Simulation summary

Task: estimate the RPBE result for orthorhombic ordered Mg0.5Zn0.5F2 (Cmmm, no. 65).
Answer: electron effective mass 0.51 mₑ

Q: What does PBEsol give for HfSn3O8 (C222) (on the lattice of HfTi3O8)?
A: The electron effective mass is 0.36 mₑ.

Q: What does PBE+D3(BJ) give for monoclinic Zn4S3O (Cm, no. 8) (under biaxial strain of -1.2% in the (010) plane)?
A: The electron effective mass is 0.18 mₑ.

Task: estimate the PBE result for tetragonal potassium bismuth hafnium oxide (KBiHf2O6) (P4/mmm, no. 123).
Answer: electron effective mass 0.46 mₑ